Formula	Case	Theory	Remark	Result
hydrogen interstitial (H_i) in low-density amorphous InGaZnO4, density 5.53 g/cc	independent structural model 8 with 168 atoms	HSE06 + transition-state theory with r2SCAN prefactors	a learned potential made the glass; the activation energy is too high, to judge by measurements	base-10 logarithm of the defect diffusivity in cm²/s at 100 °C in the +1 charge state -18.8; base-10 logarithm of the defect diffusivity in cm²/s at 200 °C in the +1 charge state -15.0; base-10 logarithm of the defect diffusivity in cm²/s at 300 °C in the +1 charge state -12.6; base-10 logarithm of the defect diffusivity in cm²/s at 400 °C in the +1 charge state -10.9
H_i in a-Ga-Zn-O (Ga:Zn = 1:2)	independent structural model 6 with 156 atoms	DD-PBE0 + transition-state theory with r2SCAN prefactors	a learned potential made the glass; the activation energy is too high, to judge by measurements	log10 D (cm²/s) at 100 °C, EF at the CBM, with trapping in charge state -1 -25.8; log10 D (cm²/s) at 200 °C, EF at the CBM, with trapping in charge state -1 -20.6; log10 D (cm²/s) at 300 °C, EF at the CBM, with trapping in charge state -1 -17.2; log10 D (cm²/s) at 400 °C, EF at the CBM, with trapping in charge state -1 -14.8
H interstitial in amorphous In-Sn-Zn-O (In:Sn:Zn = 1:1:1)	independent structural model 6 with 150 atoms	DD-PBE0 + transition-state theory with r2SCAN prefactors	a learned potential made the glass; the activation energy is too high, to judge by measurements on In-Ga-Zn oxides	base-10 logarithm of the defect diffusivity in cm²/s at 100 °C in the +1 charge state -20.0; base-10 logarithm of the defect diffusivity in cm²/s at 200 °C in the +1 charge state -16.0; base-10 logarithm of the defect diffusivity in cm²/s at 300 °C in the +1 charge state -13.4; base-10 logarithm of the defect diffusivity in cm²/s at 400 °C in the +1 charge state -11.6
H interstitial in amorphous In-Sn-Zn-O (In:Sn:Zn = 4:1:1)	independent structural model 1 with 150 atoms	r2SCAN + transition-state theory	a learned potential made the glass; the activation energy is too high, to judge by measurements on In-Ga-Zn oxides	base-10 logarithm of the defect diffusivity in cm²/s at 100 °C in the +1 charge state -14.9; base-10 logarithm of the defect diffusivity in cm²/s at 200 °C in the +1 charge state -12.1; base-10 logarithm of the defect diffusivity in cm²/s at 300 °C in the +1 charge state -10.3; base-10 logarithm of the defect diffusivity in cm²/s at 400 °C in the +1 charge state -9.1
H interstitial in amorphous In-Ga-Zn-O (In:Ga:Zn = 1:4:1)	average over samples	HSE06 (relaxed in HSE06) + transition-state theory with r2SCAN prefactors	a learned potential made the glass; the activation energy is too high, to judge by measurements	base-10 logarithm of the defect diffusivity in cm²/s at 100 °C in the +1 charge state -19.6
H interstitial in amorphous In-Ga-Zn-O (In:Ga:Zn = 1:1:2)	independent structural model 3 with 162 atoms	HSE06 (relaxed in HSE06) + transition-state theory with r2SCAN prefactors	a learned potential made the glass; the activation energy is too high, to judge by measurements	base-10 logarithm of the defect diffusivity in cm²/s at 100 °C in the +1 charge state -14.1; base-10 logarithm of the defect diffusivity in cm²/s at 200 °C in the +1 charge state -11.5; base-10 logarithm of the defect diffusivity in cm²/s at 300 °C in the +1 charge state -9.8; base-10 logarithm of the defect diffusivity in cm²/s at 400 °C in the +1 charge state -8.6
H interstitial in amorphous In-Ga-Mg-O (In:Ga:Mg = 1:1:1)	average over samples	HSE06 (relaxed in HSE06) + transition-state theory with r2SCAN prefactors	a learned potential made the glass; the activation energy is too high, to judge by measurements on In-Ga-Zn oxides	base-10 logarithm of the defect diffusivity in cm²/s at 100 °C in the +1 charge state -19.8; base-10 logarithm of the defect diffusivity in cm²/s at 200 °C in the +1 charge state -15.8; base-10 logarithm of the defect diffusivity in cm²/s at 300 °C in the +1 charge state -13.2; base-10 logarithm of the defect diffusivity in cm²/s at 400 °C in the +1 charge state -11.4
H interstitial in amorphous In-Ga-Zn-O (In:Ga:Zn = 1:3:6)	independent structural model 1 with 154 atoms	r2SCAN + transition-state theory	a learned potential made the glass; the activation energy is too high, to judge by measurements	log10 D (cm²/s) at 100 °C, EF at the CBM, with trapping in charge state -1 -15.8; log10 D (cm²/s) at 200 °C, EF at the CBM, with trapping in charge state -1 -12.8; log10 D (cm²/s) at 300 °C, EF at the CBM, with trapping in charge state -1 -10.9; log10 D (cm²/s) at 400 °C, EF at the CBM, with trapping in charge state -1 -9.5